First-principles data

Calculations on an O atom (bonded to 1 H at 0.97 Å and 2 Hf at 2.00 to 2.30 Å; bonded to the added H; 0.2 Å into the monoclinic HfO2 from the interface) at interstitial H (charge +1; 0.5 Å into the amorphous SiO2 from the interface) in a stack of (001)-oriented monoclinic HfO2 on amorphous SiO2 with HSE06 ΔSCF (remark: atoms' shifts narrowly missed their lab check; one small model of the interface) yield a core-level O 1s binding-energy shift (relative to the mean line inside the monoclinic HfO2 without the defect) of 2.17 eV.

Calculations on an O atom (of a hydroxyl; neighbours Ga at 2.00 Å (which has 5 O), In at 2.30 Å (6 O), In at 2.50 Å (5 O); H at 0.970 Å; 0.97 Å from the defect) at interstitial H (charge -1; as a hydroxyl; nearest metals Ga at 2.4 Å, In at 2.7 Å, In at 2.8 Å, Ga at 2.8 Å and In at 3.0 Å) in amorphous In-Ga oxide (In:Ga = 2:1) with HSE06 ΔSCF on r2SCAN geometries (remark: a learned potential made the glass; it may ionize in a larger cell; metals trap two of the electrons, and in HSE06 such forms are almost never as stable as charge +1; without the cell's charged background, about 0.2 eV higher per unit of positive charge) yield a core-level O 1s binding-energy shift (relative to its element's mean in the defect-free film) of 1.41 eV.

With PBEsol ΔSCF on r2SCAN geometries, we obtain for the aluminum–hydrogen complex (Al(Ti)–H(i)) in rutile TiO2 in P4_2/mnm (charge 0, atom: O with 2 Ti at 1.89 to 1.96 Å and 1 Al at 1.91 Å, 1.9 Å from the defect) (remark: such values missed their lab check) a core-level O 1s binding-energy shift (relative to the perfect crystal) of 0.01 eV.

With HSE06 ΔSCF on r2SCAN+rVV10 geometries, we obtain for an O atom (in C7H12HfNO; bonded to H and Hf, and to La of the surface; accepting an H bond from O) of the adsorbed product of the step O-Hf(C5H5)(NMe2)2* + H2O → O-Hf(C5H5)(NMe2)(OH)* + HNMe2 (earlier: HfCp(NMe2)3 binds at O-H and loses NMe2 as HNMe2) on hydroxylated hexagonal La2O3(0001), with 10.0 OH per nm² (coverage 0.83 per nm²) (remark: its lab check passed, but had no case like this; one of several forms of this termination; the surface is metastable, as it has a lower form; the substrate's O line converged slowly; the product may have lower forms; a little less sure, as it converged slowly) a core-level O 1s binding-energy shift (relative to the substrate's own line) of 2.99 eV.

With LAK ΔSCF on r2SCAN geometries, we obtain for an O atom (neighbours In at 2.04 Å (which has 6 O), In at 2.09 Å (6 O), In at 2.09 Å (5 O)) in amorphous oxide of In and Zn in the atomic ratio 5:1 (melt-quench model no. 5, without defects) (remark: not checked against measurements; a learned potential made the glass) a core-level O 1s binding-energy shift (relative to its element's mean in the defect-free film) of -0.46 eV.

Calculations on an O atom (bonded to 1 H at 0.97 Å and 3 Hf at 2.15 to 2.35 Å; bonded to the added H; 4.4 Å into the amorphous Hf0.5Zr0.5O2 from the interface) at interstitial H (charge +1; 4.6 Å into the amorphous Hf0.5Zr0.5O2 from the interface) in a stack of a-Hf0.5Zr0.5O2/a-SiO2 stack with PBEsol ΔSCF on HSE06 geometries (remark: atoms' shifts narrowly missed their lab check; one small model of the interface) yield a core-level O 1s binding-energy shift (relative to the mean line inside the amorphous Hf0.5Zr0.5O2 without the defect) of 1.99 eV, an initial-state part of the O 1s shift (relative to the mean line inside the amorphous Hf0.5Zr0.5O2 without the defect) of 1.19 eV and a final-state (screening) part of the O 1s shift (relative to the mean line inside the amorphous Hf0.5Zr0.5O2 without the defect) of 0.80 eV.

With r2SCAN ΔSCF on r2SCAN+rVV10 geometries, we obtain for an O atom (bonded to C and Si, and to Ru of the surface; one of 2 alike) of intact adsorbed (3-aminopropyl)triethoxysilane on bare Ru(0001) (coverage 0.63 per nm²) (remark: not checked against measurements) a core-level O 1s binding-energy shift (relative to O bonded to C and Si in gaseous APTES, after adding the adsorbate-free surface's work function) of 0.62 eV, an initial-state part of the O 1s shift (relative to O bonded to C and Si in gaseous APTES, after adding the adsorbate-free surface's work function) of 2.94 eV and a final-state (screening) part of the O 1s shift (relative to O bonded to C and Si in gaseous APTES, after adding the adsorbate-free surface's work function) of -2.32 eV.

Calculations on an O atom (bonded to 1 Ga at 1.89 Å, 1 Zn at 2.07 Å and 1 In at 2.07 Å; 2.8 Å from the defect's centre; 2.5 Å into the amorphous InGaZnO4 from the interface) at an O vacancy with added N (charge -1; at the interface) in a stack of a-SiO2/a-InGaZnO4 stack with r2SCAN ΔSCF on HSE06 geometries (remark: atoms' shifts narrowly missed their lab check; one small model of the interface; includes a wider rearrangement of the stack) yield a core-level O 1s binding-energy shift (relative to the mean line inside the amorphous InGaZnO4 without the defect) of -0.69 eV.

With r2SCAN ΔSCF, we obtain for the calcium–hydrogen complex (Ca(Hf)–H(i)) in m-HfO2 (charge -1, atom: O with 3 Hf at 2.09 to 2.20 Å and 1 Ca at 2.29 Å, 2.3 Å from the defect) (remark: such values missed their lab check) a core-level O 1s binding-energy shift (relative to the same site in the perfect crystal) of -0.65 eV, a core-level O 1s binding-energy shift (relative to the mean over O's sites in the perfect crystal) of -0.41 eV, an initial-state part of the O 1s shift (relative to the same site in the perfect crystal) of -0.67 eV and a final-state (screening) part of the O 1s shift (relative to the same site in the perfect crystal) of 0.02 eV.

Calculations on the hafnium–vacancy complex (Hf(Ga)–V(Ga)) in beta-Ga2O3 (charge -2, on the Ga site with 4 O at 1.84 to 1.87 Å, atom: O with 2 Ga at 1.95 to 1.96 Å and 1 Hf at 2.04 Å, 2.0 Å from the defect) with HSE06 ΔSCF on r2SCAN geometries (remark: such values missed their lab check) yield a core-level O 1s binding-energy shift (relative to the same site in the perfect crystal) of -1.17 eV and a core-level O 1s binding-energy shift (relative to the mean over O's sites in the perfect crystal) of -1.40 eV.

Calculations on an O atom (neighbours In at 2.15 Å (which has 5 O), In at 2.16 Å (6 O), In at 2.25 Å (4 O), In at 2.34 Å (5 O); 2.33 Å from the defect) at an O vacancy (charge 0; the missing O was bonded to 4 In; nearest metals In at 1.7 Å, In at 2.2 Å, In at 2.3 Å, In at 2.6 Å and In at 3.8 Å) in amorphous In2O3 with HSE06 ΔSCF on r2SCAN geometries (remark: not checked against measurements; a learned potential made the glass; it may ionize in a larger cell; includes a lasting rearrangement of the glass) yield a core-level O 1s binding-energy shift (relative to its element's mean in the defect-free film) of 0.13 eV.

With r2SCAN ΔSCF, we obtain for an O atom (of a hydroxyl; neighbours Ga at 1.93 Å (which has 4 O), In at 2.28 Å (7 O); H at 1.003 Å; 1.0 Å from the defect) at interstitial H (charge -1; as a hydroxyl; nearest metals Ga at 2.4 Å, In at 2.6 Å, Ga at 2.7 Å, Ga at 2.8 Å and Ga at 3.1 Å) in amorphous oxide of In and Ga in the atomic ratio 1:2 (remark: a learned potential made the glass; metals trap two of the electrons, and in HSE06 such forms are almost never as stable as charge +1; includes a lasting rearrangement of the glass; without the cell's charged background, about 0.2 eV higher per unit of positive charge) a core-level O 1s binding-energy shift (relative to its element's mean in the defect-free film) of 0.81 eV.